Calculated properties

Formula, Space group, System, Functional, Remark, Result, experiment
hafnia (HfO2), -, "struck O lattice atom, monoclinic baddeleyite, a < b < c, β = 99°, PKA coordinated by 4 Hf, 192-atom supercell at 0 K, recoil direction about 3° from [-100] and 43° from the direction to a bonded neighbor, impact parameter 1.2 Å to the O atom 2.2 Å ahead, single trajectory at a PKA energy of 20.6 eV", RPBE on r2SCAN geometries, not checked against measurements, stored energy of the relaxed damage 5.07 eV, -
dimolybdenum nitride (Mo2N), "I4_1/amd, no. 141", "free-standing [001] NW (diameter 0.59 nm), wire stoichiometry Mo12N6, 18 atoms in the 1D unit cell", PBEsol on rescaled r2SCAN geometries, -, computed band gap 0.14 eV, "undoped Mo2N (phase not stated): band gap 0 eV (a metal, no gap)"
monoclinic (P21/c) Hf0.5Zr0.5O2 with Sc on 12.5% of the cation sites and compensating vacancies on 3.12% of the O sites, -, "clamped to the polar phase's (111) plane at +2% biaxial strain, in its own lowest orientation, one quasi-random Hf14Zr14Sc4O62 cell", r2SCAN+rVV10, -, mass density 7.634 g/cm^3; effective polar phonon wavenumber 339 cm-1, -
"w-Al0.67Sc0.33N(0001) capacitor (Pt(111) electrodes, shorted, V = 0)", -, "8 cation planes thick, ordered alloy with zigzag chains of the rarer cation, at -2% biaxial strain, fcc Pt strained to fit the film, abrupt single-domain model", PBEsol on r2SCAN+rVV10 geometries, the same calculation in r2SCAN+rVV10 missed its lab check; includes any change in the interface's bonding, n-type SBH difference between polarization states (away from minus toward the electrode) -0.39 eV, -
monoclinic zirconium dioxide, -, "complex formed by substitutional Si on the Zr site and substitutional N on the O site, charge +3, on the O site with 3 Zr at 2.05 to 2.16 Å, atom: Zr with 6 O at 2.03 to 2.23 Å and 1 N at 2.57 Å, 2.2 Å from the defect", r2SCAN, -, net Bader charge on Zr in the ground state 2.63 e; Bader charge difference Δq of Zr (defective minus pristine crystal) -0.03 e, -
reaction WHF5* + H* → WF5* + H2* on the W(110) surface, -, -, r2SCAN+rVV10//rev-vdW-DF2, "the same calculation in rev-vdW-DF2 missed its lab check; only an estimate, as no saddle converged", Ea relative to separately adsorbed reactants 0.78 eV, -
wurtzite ZnO with indium substituted on 4.17% of cation sites and a compensating cation-vacancy concentration of 2.08% of cation sites, -, "σ = 0, Zn45In2O48 SQS (one configuration), homogeneous P reversal, wurtzite → h-BN-like → inverted wurtzite", r2SCAN+rVV10, -, mean anion displacement relative to the cations 1.209 Å; path-averaged effective charge of an anion -2.00 e, -
amorphous SiO2 with a surface OH density of 4.1 nm⁻², -, "band of the antisymmetric C-H stretch of CH3 bonded to O (4 modes per cell) at the reacting site after the step O-H* + SiPh(OMe)3 → O-SiPh(OMe)2* + MeOH, 1.5 nm² surface cell", PBEsol, "one small patch, and a learned potential made the glass; the product may have lower forms", average bond length for the stretching mode 1.103 Å, -
gaseous Te2, -, name: ditellurium, r2SCAN-D4//ωB97X-D3(BJ), not checked against measurements, vertical ionization potential 8.18 eV; AIE 8.23 eV; vertical electron affinity (VEA) 1.87 eV; vertical photodetachment energy of the anion 2.03 eV, -
bare Ru(0001), -, "reaction Ta(NMe2)5 → Ta(NMe2)4* + NMe2* (Ta(NMe2)5 = pentakis(dimethylamido)tantalum) at a full inhibitor layer of acetic acid (bound by AcOH → C2H3O2* + ½ H2; 7.6 per nm²), less one molecule per cell,, 1.57 nm² cell", r2SCAN+rVV10, "not checked against measurements; a surface atom is drawn up, over an unknown barrier; from a constrained structure, not a true saddle", "ETS relative to the separated reactants 6.28 eV; activation energy from the adsorbed state 6.90 eV; transition-state destabilization by the inhibitor (positive if raised), inhibited minus uninhibited surface at their respective best sites 8.60 eV", -
α-aluminum oxide, -, "interstitial As, charge state +3, free-carrier scattering neglected, directionally averaged", PBEsol (partly with r2SCAN force constants) + T-matrix and Boltzmann transport, the same calculation in r2SCAN missed its lab check on dopants that give free carriers; the defect's scattering is probably a little low, "κL at 300 K with 1 × 10¹⁷ defects/cm³ 36.4 W/m-K; κph (T = 300 K, n_def = 1 × 10¹⁸ cm⁻³) 36.2 W/m-K; phonon thermal conductivity at 300 K and a defect density of 1 × 10¹⁹ cm⁻³ 34.0 W/m-K; κph (T = 300 K, N_def = 1 × 10²⁰ cm⁻³) 23.9 W/m-K; lattice thermal conductivity (LTC) with 1 × 10^21 defects/cm^3 at T = 300 K 11.5 W/m-K", -
O interstitial in amorphous In-Ga-Zn-O (In:Ga:Zn = 2:3:1), -, "at a site where it rests at charge 0 as a peroxide ion, with O bonded to Ga at 2.06 Å, Ga at 2.24 Å, In at 2.28 Å, and O bonded to In at 2.19 Å, In at 2.45 Å", HSE06, "a learned potential made the glass; not checked against measurements, and a related check on crystals missed; a single hole may be bound too weakly; one site in one model", (0/1-) charge transition level below the CBM 0.31 eV; (1-/2-) charge transition level below the CBM 1.02 eV; (0/1-) charge transition level above the VBM 2.35 eV; (1-/2-) charge transition level above the VBM 1.65 eV, -
gaseous SnMe(NMe2)2⁺, -, cation of: bis(dimethylamido)(methyl)tin, ωB97M-V//ωB97X-D3(BJ), -, multiplicity of the electronic ground state 1, -
rutile tin dioxide, "P4_2/mnm, no. 136", "complex formed by substitutional Zn on the Sn site and substitutional N on the O site, charge +3, atom: Zn with 4 O at 1.85 to 2.13 Å, part of the defect", r2SCAN ΔSCF, "such values missed their lab check, which had only other elements", "Zn 2p BE shift referenced to the zinc-on-tin defect with charge -2 2.55 eV; Zn 2p BE shift due to initial-state effects, relative to the Zn-on-Sn defect at q = -2 3.00 eV; final-state contribution to the Zn 2p core-level shift relative to Zn on the Sn site in charge state -2 -0.45 eV", -
surface reaction OH(ads) → H(ads) + O(ads) on Al/Sc-terminated Al3Sc(111), -, -, harmonic transition-state theory on optB88-vdW//rev-vdW-DF2, the same calculation in rev-vdW-DF2 missed its lab check on barriers, "log10 of the forward rate constant in s⁻¹ at 200 °C 5.0; log10 of the forward rate constant in s⁻¹ at 300 °C 6.3; log10 of the forward rate constant in s⁻¹ at 400 °C 7.3; 300 °C reverse rate constant per site at unit coverages, log10(k/s⁻¹) -4.8", -
gas-phase dissociative ionization e⁻ + YH(NHMe)2 → YH(NHMe) + NHMe⁺ (rearranged) + 2 e⁻, -, -, r2SCAN-D4//ωB97X-D3(BJ), not checked against measurements, thermochemical threshold Eth(0 K) 9.91 eV, -
S replacing Ni at the (011) twin boundary in NiSi with the MnP structure, -, one solute per 0.66 nm² of boundary area, RPBE, not checked against measurements, "Δ(2γ_int) per solute atom in the Rice-Wang model, solute in the as-cleaved position (negative = embrittling) -1.73 eV", -
film of Hf0.5Zr0.5O2 on SiO2-covered Si(001), -, model's 3 O atoms bonded to one Si and one Zr in the amorphous SiO2 on the channel's lower face in a stack, PBEsol on HSE06 geometries, atoms' shifts narrowly missed their lab check; one small model of the interface; includes this model's interface dipole, "average initial-state O 1s BE shift vs. the mean BE inside a-SiO2 on the channel's top face -0.69 eV; minimum initial-state ΔBE(O 1s) vs. the interior average of the amorphous SiO2 on top of the channel -0.73 eV; O 1s initial-state CLS, maximum (ref. mean line inside a-SiO2 on top channel face) -0.66 eV", -
gas-phase reaction Ni(Me-amd)2 → Ni(Me-amd)(CH3) + CH3NCNCH3, -, "Me-amd: N,N'-dimethylacetamidinate", PBE0-D3(BJ), "a bond opens before this saddle, over an unknown barrier", TS imaginary mode frequency (absolute value) 411 cm-1; C–C distance at the transition state (breaking bond) 1.919 Å; TS Ni···N distance (bond cleavage) 3.183 Å; Ni-C separation at the saddle point for the nascent bond 2.015 Å, -
the gas-phase dissociative electron attachment e⁻ + C2HF3 → CHF=CF⁻ + F, -, parent molecule: trifluoroethylene, ωB97M-V//ωB97X-D3(BJ), not checked against measurements, thermochemical threshold Eth(0 K) 3.46 eV, -
"Si(111), with one Cl on each top Si atom", -, "etch step (*Si)3SiCl + HF(g) → (*Si)3SiF + HCl(g) (HF replacing Cl), 1.15 nm² cell", transition-state theory on r2SCAN+rVV10, this method missed its lab check on barriers; a higher saddle may lie on the way, log10 of the rate of passage through the TS in s⁻¹ per free site from the gas-phase reactant at 1 Torr and 25 °C -17.4; log10 of the rate of passage through the TS in s⁻¹ per free site from the gas-phase reactant at 1 Torr and 250 °C -8.7; log10 of the rate of passage through the TS in s⁻¹ per free site from the gas-phase reactant at 1 Torr and 600 °C -4.1; log₁₀ of the surface reaction rate constant k (s⁻¹) from the adsorbed state at 25 °C -11.5; log₁₀ of the surface reaction rate constant k (s⁻¹) from the adsorbed state at 250 °C -2.0, -
"As-substituted 2H-WSe2 (P63/mmc, 2.08% of Se replaced, N_As = 6.7×10²⁰ cm⁻³)", -, "bulk layered compound, periodic impurities in the neutral charge state, lattice vectors from r2SCAN+rVV10 before doping, SOC off", HSE06 on r2SCAN+rVV10 geometries, not checked against measurements; the sampled k-points may miss some valleys, E_VBM − EF of the pure host at equal hole concentration with a homogeneous compensating background charge 0.310 eV, -
the reaction IrCp(CO)2* → IrCp(CO)* + CO* on Al/Ir-terminated IrAl(110), -, -, RPBE//rev-vdW-DF2, this method puts whole depositions too far uphill, reaction energy for separately adsorbed reactants and products -0.72 eV, -
a-In–Ga–Zn–O with cation ratio In:Ga:Zn = 3:1:2, -, "In atom (neighbours O at 2.07, 2.13, 2.17, 2.17, 2.46 and 2.61 Å; nearest metal In at 3.27 Å; 4.53 Å from the defect) at interstitial H (charge 0; as H on metal; nearest metals Zn at 1.7 Å, Zn at 1.8 Å, Zn at 3.0 Å, In at 3.6 Å and In at 3.7 Å)", LAK on r2SCAN geometries, a learned potential made the glass; the structure isn't a minimum in HSE06; the isotropic part lacks core polarization; this form is never the stable one in HSE06, ¹¹⁵In isotropic hyperfine coupling constant -48.0 MHz; weakest principal hyperfine coupling to the indium-115 nucleus -46.8 MHz; principal ¹¹⁵In hyperfine coupling constant of intermediate magnitude -48.0 MHz; principal hyperfine parameter Aii of ¹¹⁵In (largest in magnitude) -49.2 MHz, -